Simulation summary

KRbF₃ (Imma, #74)
functional: r2SCAN shifted to the HSE06 gap
refractive index at long wavelengths: 1.42
electronic permittivity: 2.00
refractive index at 589 nm: 1.43
birefringence at long wavelengths: 0.197
birefringence at 589 nm: 0.232
Abbe number: 27

Ho3Ir2Ge3 (Cmcm)
functional: r2SCAN meta-GGA
unscreened plasma energy of free electrons: 3.07 eV
least unscreened plasma energy over polarisations: 2.39 eV
lowest plasmon: 16.87 eV
sunlight absorbed by an opaque piece: 50 %
daylight through a 10 nm film: 35 %
width of hyperbolic range: 0.00 eV